First-principles data

Within GW (G₀W₀@HSE06), tetragonal HfSi5N8 [I-4] is found to have a calculated smallest direct gap of 5.246 eV. orthorhombic CuC2N3 [Cmcm] was studied in DD-RSH-CAM, where its calculated smallest direct gap equals 4.905 eV and its median energy of the optical transitions equals 8.497 eV. Within DFT-HSE06, orthorhombic Pb3O4 (lead oxide) [Pbam] (uniaxially strained by +1% along [100]) is found to have a calculated smallest direct gap of 2.637 eV and a hole mass (harmonic mean over directions) of 0.729 m_e. rhombohedral Ge2BiNbO6 [R3] was studied in optB88-vdW, where its calculated smallest direct gap equals 2.204 eV. Ca2BiInS5 [Cmc21] was studied in GLLB-SC, where its calculated smallest direct gap equals 3.046 eV. Within DFT-PBEsol, LaYO3 [P-6m2] (-0.8% biaxial strain in the (0001) plane) is found to have a calculated smallest direct gap of 2.095 eV. Within CAM-B3LYP, cubic Cs2RbScF6 (cesium rubidium scandium fluoride) [Fm-3m] is found to have a calculated smallest direct gap of 11.83 eV. MgB4 [Pnma] was studied in M06-HF, where its calculated smallest direct gap equals 4.701 eV. Within HSE06+D3(BJ), C24H18N6 [P-1] (at 1.5 GPa) is found to have a calculated smallest direct gap of 0.549 eV. Within HSE06+D3(BJ), C2H2N4O12 [P21/c] (-2.4% biaxial strain in the (010) plane) is found to have a calculated smallest direct gap of 5.879 eV and a hole mass (harmonic mean over directions) of 2.951 m_e. trigonal ordered CrS1.5Se0.5 [P3m1] (under biaxial strain of +0.5% in the (0001) plane) was studied in HSE06+D3(BJ), where its calculated smallest direct gap equals 0.788 eV. Within HSE06@PBE, an isolated sheet of SnSSe is found to have a calculated smallest direct gap of 2.155 eV.